DFT results

orthorhombic Cu2Ta3NbSb6 (copper tantalum niobium antimonide) (space group Fmm2) by optB86b-vdW (remark: doubtful: it includes the strain energy of another functional's geometry) => ΔH_mix relative to CuNb2Sb3 (P-4m2) and CuTa2Sb3 (P-4m2) -0.864 meV atom⁻¹